Simulation summary

crystal  theory  remark  result
interface between Os(0001) and α-silicon nitride-type Si3N4(0001)  r2SCAN+rVV10  -  spacing 1.76 Å
interface between CuPd(110) and La2SiO5(−101)  r2SCAN+rVV10  this method failed a lab check: a work of adhesion's change between two substrates  work of separation 1.16 J/m²; work of adhesion (at most twice the metal's surface energy) 1.16 J/m²; contact angle 114 degrees
largely disordered AlNi/a-ZrO2 gate stack, with 4.5 O/nm² at the interface  r2SCAN with HSE06 band edges  a learned potential made the glass; doubtful  hole barrier 3.957 eV
NaSb0.5Nb0.5O3/LaGaO3, pseudomorphic on LaGaO3(001)  a dielectric-dependent hybrid + SOC  this method failed a lab check: barrier for electrons  electron barrier from the first layer into the second 1.426 eV
Cu2ZnSnS4(001)/CdO(100)  r2SCAN+rVV10 with HSE06 band edges  -  valence offset (film less substrate) 0.66 eV; conduction offset (film less substrate) 1.11 eV
R-3c InBO3(10-11) on R3m InGaZnO4(11-20)  r2SCAN+rVV10 with HSE06 band edges  -  valence offset (film less substrate) -0.26 eV; conduction offset (film less substrate) 1.51 eV
SrCuAs(11-20)/ThSe2(001)  r2SCAN+rVV10 with HSE06 band edges  -  valence offset (film less substrate) 1.09 eV; conduction offset (film less substrate) 0.56 eV
cubic ZrO2(111)/LaBr3(10-10)  r2SCAN+rVV10 with HSE06 band edges  -  valence offset (film less substrate) 0.01 eV; conduction offset (film less substrate) 0.60 eV
Ag2BaGeS4(001)/Ca3PN(110)  r2SCAN+rVV10 with HSE06 band edges  -  valence offset (film less substrate) -1.46 eV; conduction offset (film less substrate) -1.45 eV
ScPt(110) on top of As2O5(101)  r2SCAN+rVV10  -  shortest distance across 1.87 Å; interface dipole -1.89 eV
Ge(100) covered by Sc3RuC4  r2SCAN with HSE06 band edges  this method failed its lab check  electron barrier 0.33 eV; hole barrier 0.32 eV
hexagonal BN(0001) on top of Al(111)  r2SCAN+rVV10  this method missed its lab check  static permittivity of the film's bulk crystal along the normal 3.34; electronic permittivity of the film's bulk crystal along the normal 2.77
ZnO(11-20)/GaP(100)  r2SCAN+rVV10 with HSE06 band edges  this method missed its lab check  conduction offset (film less substrate) -1.15 eV
VIr3(110) on top of YCrO3(100)  r2SCAN+rVV10  -  shortest distance across 1.80 Å; interface dipole 0.04 eV
Ba2In2O5(100) with a TaIr3(100) overlayer  r2SCAN+rVV10 with HSE06 band edges  this method failed a lab check: a barrier's change between two metals on one substrate  electron barrier 1.69 eV; hole barrier 0.49 eV
cubic ZnS(100) on top of AlGa3N4(010) [wurtzite (11-20)]  r2SCAN+rVV10  -  work of separation 1.67 J/m²; shortest distance across 1.92 Å; interface dipole -0.60 eV